Simulation summary

An isolated sheet of InSbSTe2 (in the BiSbSTe2 lattice) was studied in PBE (remark: doubtful), where its ionization potential equals 5.68 eV. Within PBE, a sheet of SnCdSe2 (+3% uniaxial strain along a shortest lattice vector) (remark: doubtful) is found to have an ionization potential of 5.48 eV. Within HSE06, an isolated sheet of WMoS4 (+2% in-plane uniaxial strain perpendicular to the shortest lattice vector) is found to have an ionization potential of 6.25 eV. An isolated sheet of Bi4SSe5 was studied in PBE (remark: doubtful), where its ionization potential equals 5.89 eV. An isolated sheet of CrPCl (+3% in-plane uniaxial strain perpendicular to the shortest lattice vector) was studied in r2SCAN (remark: doubtful), where its ionization potential equals 6.64 eV. An isolated sheet of AgBiPCl (+2% in-plane biaxial strain) was studied in rSCAN (remark: doubtful), where its ionization potential equals 4.27 eV. Within HSE06, an isolated sheet of W2S3Se (+1% in-plane uniaxial strain perpendicular to the shortest lattice vector) (remark: doubtful) is found to have an ionization potential of 5.73 eV. An isolated sheet of CaH4HgO4 was studied in PBE, where its ionization potential equals 4.36 eV. An isolated sheet of MoSeTe (+1.2% in-plane biaxial strain) was studied in HSEsol (remark: doubtful), where its ionization potential equals 6.04 eV. Within LDA, a sheet of Sn2Ge2Se5S3 (+2.4% biaxial strain in its plane) (remark: doubtful) is found to have an ionization potential of 6.42 eV. Within PW91, an isolated sheet of gallium(II) sulfide (+0.8% uniaxial strain along the shortest lattice vector) is found to have an ionization potential of 6.27 eV. An isolated sheet of mercury(II) iodide (in the CdI2 lattice) was studied in HSE06, where its ionization potential equals 6.98 eV.